According to HSE06, a neutral Ir-on-Ru antisite in VRuIr6 (P4/mmm) (32-atom cell, from the pure elements) (remark: doubtful: it includes the strain energy of another functional's geometry) has an energy of formation of 0.12 eV.
According to PBEsol, rhombohedral La3Pt4 (R-3, rhombohedral) has a DOS within ~0.4 eV of EF of 0.489 states/eV per atom.